Computed values

* Y$_3$Fe$_2$Au [P4/mmm], on the lattice of Y3Ru2Au: HSEsol DOS near E$_F$ (about ±0.2 eV) 0.514 states/eV per atom, electron spin polarization in an energy window around E$_F$ 1.34 %, maximum site-projected spin moment 3.204 μ_B
* SrCa$_4$MgSe$_6$ [C2/m]: SevenNet-0+D3(BJ) (machine-learned potential) bulk modulus K 53 GPa